DFT results

When MgSc2O4 (R3m) is calculated with derived from HSE06, and from the study of self-trapping (r2SCAN, with the carrier's self-interaction removed), with any spin-orbit correction, the calculated bandgap with any SOC correction, minus the depth of the hole polaron level is 3.83 eV.
We ran DFT-HSE06 on Zn3Sb4O6F6 (I-43m) and found that its calculated minimum direct band gap is 4.61 eV, its crystal density is 5.36 g/cc and its decomposition energy (negative if stable) is -4 meV/atom.
We ran DFT-r2SCAN on the (010) B1 La1 O3 surface (C2/c, No. 15) and found that its ionization potential is 6.00 eV.
When Cd4Ge3SiP8 (P-4) is calculated with DFT-r2SCAN, the ΔE_f is -0.20 eV per atom.
We ran DFT-r2SCAN on KNb5O8 (potassium niobium oxide) (C2/m, No. 12) and found that its crystal density is 5.75 g/cc, its decomposition energy (negative if stable) is 77 meV/atom and its crystal binding energy relative to isolated atoms is 6.47 eV per atom.
We ran r2SCAN+rVV10 on the (111) ordered MgSe0.75S0.25 surface (P-43m, No. 215) and found that its surface formation energy is 0.76 J/m².
We ran r2SCAN+rVV10 on ordered CdTe0.5Se0.5 (Cmmm, No. 65) and found that its crystal density is 5.42 g/cc, its decomposition energy (negative if stable) is 57 meV/atom and its crystal binding energy relative to isolated atoms is 2.52 eV per atom.
We ran r2SCAN+rVV10 on F1 O2 V1 (P2_1/c, No. 14) and found that its magnetic moment is 0.00 μB/atom.